BeS in P-3m1 by r2SCAN+rVV10 => cell volume per atom 16 Å3/atom
Pd7Cd in Fm-3m, +2.4% uniaxial strain along [110] by r2SCAN => theoretical density 11.53 g cm⁻³, average nearest-neighbor distance 2.781 Å, minimum distance from Pd to its nearest neighbors 2.781 Å, d_max from Pd to its first coordination shell 2.857 Å, average transverse strain -0.903 %
CdPtSn₂O₆ in Cmmm by OFR2 => density of electronic states g(E) within roughly 0.2 eV on either side of the Fermi level 0.074 states/eV per atom
Ca₂ZnTe₃ in P-3m1 by r2SCAN => direction-averaged hole mass m_h (harmonic mean) 0.348 m0
Rb₄ZnSb₂ in R-3m by PET-MAD-S 1.6 (machine-learned potential) => formation energy per atom -0.6 eV/atom
SrCa3Rh6Zn2 in R3m by PBEsol => cell volume per atom 18 Å3/atom
fluorite-type PtSn2 in Fm-3m by WC => density of electronic states g(E) within roughly 0.2 eV on either side of the Fermi level 0.353 states/eV per atom, average Fermi velocity 8.778 10⁵ m/s
Cs₂NaInI₄ in P2/m by r2SCAN (remark: without LO-TO splitting) => ω_max(Γ) 105 cm^-1
Sc₂GeC in R3m by r2SCAN => calculated band-gap energy 0.0 eV
Ti₄RuPd in P4/mmm, biaxially strained by -1% in the (001) plane by PBEsol (remark: without LO-TO splitting) => ω_max(Γ) 330 cm^-1
In3CrNi2O6 in C2/m by HSE06 (remark: doubtful: the reference from which the result counts may be unsound) => ΔH_mix relative to InCrO₂ (R-3m) and InNiO₂ (R-3m) -2.730 meV per atom
Hf3TiRh2 in P4mm by PET-OMAD-S (machine-learned potential) => bulk modulus K 145 GPa
PtIrSi in P4/nmm by PBEsol => cell volume per atom 15 Å3/atom
LuInTe2 in R3m by N12 (remark: without LO-TO splitting) => ω_max(Γ) 140 cm^-1
PbSnO₃ in Pnma by PBEsol => lowest ω_opt(Γ) (< 0 if imaginary) 42.81 cm^-1
GaBN2 in P-4m2 by LDA => frequency of the highest optical mode at Γ in the computed cell 950.6 cm^-1